## gaseous RhH2Cl⁺, doublet, rearranged, cation of: chlorodihydridorhodium
PBE0-D3(BJ)//ωB97X-D3(BJ) results
remark: a ground state's spin is unsure
relative electronic energy of the quartet state (doublet = 0): 0.03 eV

## gas-phase reaction RuO4 + Si(NH2)(OSiH3)3 → RuO3(OSi(OSiH3)3)(NH2), second reactant: a molecular model of an amino group on oxide; surface modeled: silicon oxynitride
PW6B95-D3(BJ)//ωB97X-D3(BJ) results
remark: not checked against measurements; a species has a lower, rearranged form
heat of reaction ΔH at 298 K: 27.1 kJ/mol

## amorphous InGaZnO4, Ga atom (with a share of the trapped electrons; neighbours O at 1.85, 1.86 and 1.93 Å; nearest metal In at 2.73 Å; 1.71 Å from the defect) at an O vacancy (charge 0; the missing O was bonded to 2 In and 1 Ga; nearest metals In at 1.4 Å, Ga at 1.7 Å, In at 2.2 Å, Ga at 3.7 Å and Ga at 3.7 Å)
r²SCAN results
remark: such values missed their lab check; a learned potential made the glass; the sign means little, as η is near 1
⁷¹Ga quadrupolar coupling constant C_Q: 8.9 MHz
ηQ: 0.86

## gas-phase reaction GaH2I → GaHI + H
a collision-limit estimate on ωB97M(2)//PBE0-D3(BJ) results
remark: not checked against measurements
upper-limit estimate of log10(k∞ / s⁻¹) at T = 200 °C: -18.8
upper-limit estimate of log10(k∞ / s⁻¹) at T = 300 °C: -12.6
upper-limit estimate of log10(k∞ / s⁻¹) at T = 400 °C: -8.2

## amorphous Si3N4 slab terminated by NH2 (4.3 nm⁻²) and NH (4.3 nm⁻²), O atom (in C6O6W; bonded to C, and to Si of the surface) of reacted W(CO)6 (inserted into a surface Si-N bond), at a coverage of 0.86/nm²
PBEsol ΔSCF on r2SCAN+rVV10 geometries results
remark: its lab check passed, but had no case like this; one small patch, and a learned potential made the glass; the surface is metastable, as it has a lower form; other products may be lower
O 1s binding energy (referenced to the vacuum level of the adsorbate-free surface, calibrated to one measured line): 536.19 eV

## Hf0.5Zr0.5O2 (polar orthorhombic Pca2₁) doped with Sc on 6.25% of the cation sublattice and charge-balanced by vacancies on 1.56% of O sites, on a (001) polar-phase template at +2% epitaxial strain, in its own energetically favored orientation, one Hf15Zr15Sc2O63 quasirandom configuration
r²SCAN results
remark: not checked against measurements
total energy difference with respect to the Pca2_1 ferroelectric film: -14.5 meV per formula unit

## Si0.5Ge0.5(100) with Si–OH and Ge–H on every dimer, alternating sides along the dimer row, Mo atom (in Cl2HMoO2; bonded to 2 O, H and 2 Cl, and to Ge of the surface) of reacted MoO2Cl2 (split into Cl2MoO (on Ge and H) and O (on Ge and Si)), at a coverage of 0.82/nm²
r2SCAN ΔSCF on r2SCAN+rVV10 geometries results
remark: not checked against measurements; one random arrangement of the alloy; other products may be lower; less sure, as electrons probably drifted into a level that the hole pulls down; less sure for a transition metal in a compound
Mo 3d5/2 binding energy shift with respect to Mo bound to 2 O and 2 Cl atoms in gaseous MoO2Cl2: -5.08 eV
Mo 3d5/2 binding energy shift due to final-state effects (reference: Mo attached to 2 O and 2 Cl in an isolated MoO2Cl2 molecule): -2.72 eV

## wurtzite GaN doped with 16.7% Yb on the cation sites, zero stress, single Ga40Yb8N48 SQS, homogeneous polarization switching via the nonpolar h-BN-like phase
GGA-PBEsol results
remark: the same calculation in r2SCAN+rVV10 missed its lab check; real films switch at far lower fields
intrinsic switching field from the maximum slope of the energy path, forward: 29.1 MV/cm
intrinsic coercive field from max. dE/dP along the path, backward switching: 29.1 MV/cm

## reaction Mo(N(CH3)2)4(g) + 20/3 O3(g) → Mo(s) + 8 CO2(g) + 12 H2(g) + 4 NO(g)
ωB97M-V with measured sublimation enthalpies results
remark: this method missed its lab check
reaction enthalpy at 298 K: -41.54 eV

## amorphous SiO2 bearing 4.1 OH groups per square nanometer, C atom (in a molecule with no bond to the surface; bonded to 3 H and N; one of 4 alike) of intact adsorbed SiMe2(NMe2)2, at a coverage of 0.69/nm²
r2SCAN+rVV10 results
remark: one small patch, and a learned potential made the glass; the surface is metastable, as it has a lower form
shortest C–H bond: 1.09 angstrom
longest C–H bond length: 1.10 angstrom
bond length d(C-N): 1.47 angstrom
height along the surface normal, measured from the adsorbate-free slab's topmost heavy atom: 1.9 angstrom

## thermal atomic layer deposition of WSi2 from W(CH3)6 followed by Si3H8 on the Si-terminated (112) surface of tetragonal WSi2, doses: 10 Pa for 2 s then 100 Pa for 10 s, with 5 s purges
a mean-field microkinetic model on RPBE//rev-vdW-DF2 (worse than guessing on published processes) results
remark: this model missed its lab check; growth from the precursor alone may be false; the model has no sink for the precursor's carbon, so any that stays limits growth; saturation is unsure, as dense layers rebuild the surface; no growth of WSi2; that may be false, as this functional puts deposition too far uphill
net Si gain per ALD cycle at a substrate temperature of 100 °C: 0.00 atoms/nm²
net W gain per ALD cycle at a substrate temperature of 100 °C: 0.00 atoms/nm²
net Si gain per ALD cycle at a substrate temperature of 200 °C: 0.00 atoms/nm²
net W gain per ALD cycle at a substrate temperature of 200 °C: 0.00 atoms/nm²
net Si gain per ALD cycle at a substrate temperature of 300 °C: 0.00 atoms/nm²
net W gain per ALD cycle at a substrate temperature of 300 °C: 0.00 atoms/nm²

## aqueous conversion of [Y(C2H4NO2)(H2O)6]²⁺ (dodecahedral, singlet, ligand bound by 1 amine N and 1 carboxyl O) to [Y(C2H4NO2)(H2O)7]²⁺ (capped square antiprismatic, singlet, ligand bound by 1 amine N and 1 carboxyl O), balanced by liquid water; ligand, in any protonation state: glycinate
r2SCAN-D4/SMD//B3LYP-D4 with no outer waters results
remark: not checked against measurements
change in standard Gibbs free energy at 25 °C: 14.4 kJ/mol

## CCHC(C)CH(C)O* → CCHC(C)CHO* + C* on Ru(10-11)
harmonic transition-state theory on r2SCAN+rVV10//rev-vdW-DF2 results
remark: the same calculation in rev-vdW-DF2 missed its lab check on barriers
log10(kf/s⁻¹) at 200 °C: 8.4
log10(kf/s⁻¹) at 300 °C: 9.3
log10(kf/s⁻¹) at 400 °C: 9.9
log10 of the backward rate constant in site⁻¹ s⁻¹ at 300 °C and unit coverages: -2.1

## CW (P-6m2, No. 187), randomly distributed C vacancies, C-site fraction 6%, overall site fraction 2.9/100
GGA-PBEsol results
N(EF): 0.22 states/(eV atom)

## an isolated pair of neutral Zr and Ag atoms, lowest electronic state found, spin-unrestricted
scalar-relativistic LDA results
remark: unlike r2SCAN's
net number of unpaired electrons at 0.4 Å: 1

## fluorinated bixbyite Y2O3(111) slab with 9.3 F atoms per nm² of surface, surface Y atom (bonded to 3 O and 4 F; 1.2 Å below the surface's top heavy atom; one of 5 alike)
r2SCAN on r2SCAN+rVV10 geometries results
remark: one of several forms of this termination
ground-state q_Bader(Y): 2.28 e
net Bader charge of the core-ionized yttrium atom, core-hole charge included: 2.62 e
spread of the Y 3d5/2 initial-state shifts across like atoms (highest minus lowest): 0.20 eV